| formula | space group | case | functional | strain energy per atom [meV per atom] | tension-positive uniaxial stress [GPa] |
|---|---|---|---|---|---|
| NaMgBO3 | C2/c | ε = +1% along [100], all other strain components zero | CHGNet 0.3.0 (machine-learned potential) | 0.635 | 1.909 |